First-principles data

SnFeAg2Te4 in No. 121; HSE06 hybrid DFT; calculated least direct gap: 0.65 eV
Sn2Tl2S5 in No. 15; r²SCAN+rVV10; density: 5.73 g/cm³; energy above competing phases: 10 meV/atom; cohesive energy: 3.51 eV/atom; vs observed: density = 5.73 g/cm³ (monoclinic, calculated from lattice parameters, X-ray)